First-principles data

We ran DFT (r2SCAN) on a pair of substitutional Cl and S atoms on the Mo sublattice of Mo (Im$\bar{3}$m, #229) (108-site supercell, 4.49 Å apart, on lattice sites 4.46 Å apart, sharing 1 host neighbour) and found that its d$_{min}$(S-Mo) is 2.56 Å and its displacement of S from the ideal lattice site is 0.24 Å.